First-principles data

1. an extra Zn atom in amorphous Ru46W28N26, relaxed from the largest voids, mean over sites: RPBE on r2SCAN geometries (remark: the same calculation in r2SCAN missed its lab check; a learned potential made the glass; the glass settled further at some sites; single hops understate the barrier to diffusion) migration barrier of the lowest-energy single hop, relative to its starting site 1.20 eV
2. amorphous Pd80Si20 with one added B atom, relaxed from the largest voids, mean over sites: RPBE on r2SCAN geometries (remark: the same calculation in r2SCAN missed its lab check; a learned potential made the glass; single hops understate the barrier to diffusion) migration barrier of the lowest-energy single hop, relative to its starting site 0.52 eV
3. amorphous MoN with one added Au atom, relaxed from the largest voids, mean over sites: PBEsol on r2SCAN geometries (remark: the same calculation in r2SCAN missed its lab check; a learned potential made the glass; other atoms move most in some hops; single hops understate the barrier to diffusion) migration barrier of the lowest-energy single hop, relative to its starting site 1.91 eV, solution energy at the easiest hop's saddle against bulk Au 3.38 eV
4. amorphous TiN with one added Cu atom, relaxed from the largest voids, mean over sites: PBEsol on r2SCAN geometries (remark: the same calculation in r2SCAN missed its lab check; a learned potential made the glass; single hops understate the barrier to diffusion) migration barrier of the lowest-energy single hop, relative to its starting site 1.28 eV